DFT results

compound & space group & system & functional & remark & ΔE$_{sub}$ [eV] \\
\hline
As1 In6 P2 Sb3 & #6 & substitutional Te on the Sb site (site 3 of 3), on 1 of 6 sublattice sites & HSE06 & doubtful: it includes the strain energy of another functional's geometry & 0.16 \\
KBiSeTe & R3m & P substituting for Se, 1 in 7 & PET-OMat-S (machine-learned potential) & - & 1.80 \\
Ag2 Ba1 Se3 Sn1 Te1 & #1 & substitutional Zn on the Ag site (site 1 of 2), on 1 of 8 sublattice sites & PBEsol & - & 0.07 \\
Ba2 O4 Ti1 & #14 & substitutional Sr on the Ba site (6-fold site), on 1 of 8 sublattice sites & SevenNet-l3i5 (machine-learned potential) & - & 0.04 \\
RuRhNi2Al4 & P4/mmm & Ag substituting for Ru, 1 in 4 & WC & doubtful: it includes the strain energy of another functional's geometry & 1.63 \\
Ca2 In1 Zn3 & #8 & substitutional Hg on the In site, on 1 of 4 sublattice sites & HSE06 & - & -0.02 \\
chalcopyrite AgInS2 & I-42d & Si substituting for In, 1 in 8 & r²SCAN+D3(BJ) & - & 1.29 \\
H2 Hf1 Te1 & #160 & substitutional I on the Te site, on 1 of 16 sublattice sites & rMS-RPBEl & doubtful: it includes the strain energy of another functional's geometry & 1.28 \\